{"compound": "wurtzite AlN", "space_group": "P63mc", "system": "Hf on Al's site next to Zr on Al's site, charge -1, spin 1/2, about Cs symmetry, nucleus: Al with 4 N at 1.87 to 1.89 Å, 2.82 Å from the atom with the most spin, mean of 2 alike", "method": "PBEsol on HSE06 geometries", "remark": "the isotropic part lacks core polarization", "isotropic ²⁷Al HFCC [MHz]": 5.61, "axial part b of the aluminum-27 hyperfine interaction (A∥ = A_iso + 2b) [MHz]": 2.27}
{"compound": "a-InGaZnO (In:Ga:Zn = 1:3:6)", "system": "O atom (bonded to 1 In and 2 Ga; 2.63 Å from the defect) at interstitial H (charge -1; as a hydroxyl; nearest metals Zn at 2.3 Å, Zn at 2.5 Å, Ga at 2.6 Å, Ga at 2.6 Å and Zn at 2.7 Å)", "method": "HSE06 on r2SCAN geometries", "remark": "such values missed their lab check; a learned potential made the glass; it may ionize in a larger cell; metals trap two of the electrons, and in HSE06 such forms are almost never as stable as charge +1", "¹⁷O NMR quadrupolar coupling parameter C_Q [MHz]": 5.32}
{"compound": "reaction Sc(Me-amd)3* → Sc(Me-amd)2* + Me-amd* on Al/Sc-terminated Al3Sc(111) precovered with 2.5 CH3CH(CH2)CH3 per nm²", "system": "2.03 nm² cell, Me-amd: N,N'-dimethylacetamidinate", "method": "RPBE//rev-vdW-DF2", "remark": "the reactant is unbound in this method, so this means little", "barrier height from the adsorbed reactant to the transition state [eV]": 0.95}
{"compound": "bare Mo(110)", "system": "band of the C-H stretch of CH3 bonded to two Mo and Pt (the highest in wavenumber of 3 such; one mode per cell) at the reacting site after the step Pt(MeCp)Me3 → Pt(MeCp)Me2* + Me*, 1.1 nm² cell", "method": "r2SCAN+rVV10", "remark": "such values missed their lab check in r2SCAN+rVV10; other bonds also changed, which the equation doesn't show; the product may have lower forms", "ν̃_harm [1/cm]": 3045, "Morse-estimated fundamental ν01 [1/cm]": 2911, "harmonic wavenumber after deuteration (H → D) [1/cm]": 2245}